DFT results

intermediate of the gas-phase ligand exchange TiCl4 + Al(N(CH3)2)3 → Ti(N(CH3)2)Cl3 + Al(N(CH3)2)2Cl, singlet, with both the old and the new bonds by PBE0-D3(BJ)//ωB97X-D3(BJ) (remark: not checked against measurements) → enthalpy at 298 K relative to the separated reactants -125.9 kJ/mol
the product complex of the gas-phase ligand exchange NbCl5 + Zn(C2H5)2 → Nb(C2H5)Cl4 + Zn(C2H5)Cl, singlet by PW6B95-D3(BJ)//ωB97X-D3(BJ) (remark: not checked against measurements) → enthalpy at 298 K relative to the separated reactants -119.9 kJ/mol
Al(CH3)3···Si(O)(OSiH3)2 pre-reactive complex leading to Al(OSi(CH3)(OSiH3)2)(CH3)2 in the gas phase, singlet; second reactant: a molecular model of a silanone, which is an Si=O; surface modeled: silica by PBE0-D3(BJ)//ωB97X-D3(BJ) (remark: not checked against measurements) → enthalpy at 298 K relative to the separated reactants -31.1 kJ/mol
reactant complex (RC) of MoF6(g) + Si(NH2)4(g) → Mo(NHSi(NH2)3)F5(g) + HF(g), singlet; second reactant: a molecular model of an amino group; surface modeled: silicon nitride by PW6B95-D3(BJ)//ωB97X-D3(BJ) (remark: not checked against measurements) → enthalpy at 298 K relative to the separated reactants -65.5 kJ/mol
initial complex of WO2Cl2 with AlH3 on the gas-phase ligand-exchange pathway to WH(O)2Cl + AlH2Cl, singlet by ωB97M-V//ωB97X-D3(BJ) (remark: not checked against measurements) → enthalpy at 298 K relative to the separated reactants -136.2 kJ/mol
reactant complex of the gas-phase reaction MoH2Cp2 + Si(OH)(NH2)3 → MoH2(OSi(NH2)3)Cp + CpH, singlet; second reactant: a molecular model of a silanol on nitride; surface modeled: silicon nitride by PBE0-D3(BJ)//ωB97X-D3(BJ) (remark: not checked against measurements) → enthalpy at 298 K relative to the separated reactants -38.4 kJ/mol
the reactant complex of the gas-phase protolysis MoH2Cp2 + HCOOH → MoH2(HCOO)Cp + CpH, singlet by PW6B95-D3(BJ)//ωB97X-D3(BJ) (remark: not checked against measurements) → enthalpy at 298 K relative to the separated reactants -37.3 kJ/mol
intermediate of the gas-phase ligand exchange Al(CH3CH(CH3)O)(CH3)2 + AlCl3 → Al(CH3CH(CH3)O)(CH3)Cl + Al(CH3)Cl2, singlet, with both the old and the new bonds by r²SCAN-D4//ωB97X-D3(BJ) (remark: not checked against measurements) → enthalpy at 298 K relative to the separated reactants -121.3 kJ/mol
reactant-side complex (gas-phase protolysis, WOF4 + N2H4 → WO(NH2NH)F3 + HF), singlet by PW6B95-D3(BJ)//ωB97X-D3(BJ) (remark: not checked against measurements) → enthalpy at 298 K relative to the separated reactants -105.4 kJ/mol
pre-reaction complex of the gas-phase addition MoO2F2 + CH3OH → Mo(OHCH2O)(OH)F2, singlet by PW6B95-D3(BJ)//ωB97X-D3(BJ) (remark: not checked against measurements) → enthalpy at 298 K relative to the separated reactants -56.2 kJ/mol
product-side complex on the gas-phase ligand-exchange pathway from ZnCl2 + AlH(CH3)2 to ZnHCl + Al(CH3)2Cl, singlet by PW6B95-D3(BJ)//ωB97X-D3(BJ) (remark: not checked against measurements) → enthalpy at 298 K relative to the separated reactants -170.0 kJ/mol
MoCl5·(CH3)3CNH2 adduct preceding gas-phase protolysis to Mo((CH3)3CNH)Cl4 and HCl, doublet by ωB97M-V//ωB97X-D3(BJ) (remark: not checked against measurements) → enthalpy at 298 K relative to the separated reactants -114.1 kJ/mol